First-principles data

Formula	Symmetry	Method	a-axis lattice constant [angstrom]	Lattice constant b [angstrom]	Unit-cell parameter c [angstrom]	Volumetric mass density [g/cm^3]	Average nearest-neighbour interatomic distance [angstrom]	β (conventional cell) [°]
Sn3VS8	P2/m, no. 10	PBE+D3(BJ)	6.302	3.568	11.24	4.359	2.490	90.20